Task: estimate the LDA result for Hg2Cd2MgTe5 (R3m, rhombohedral).
Answer: volume per atom 33.6 A^3/atom

Task: estimate the LDA result for Mg2Ge2As3P (C2, monoclinic).
Answer: E_form -0.25 eV per atom

Q: What does LDA give for Cd2YSbO6 (R3, rhombohedral)?
A: The CBM effective mass is 0.28 m₀.

Task: estimate the MS2 result for SnSi6C (P-42m, tetragonal) (-2.4% biaxial strain in the (001) plane).
Answer: volume per atom 18.0 A^3/atom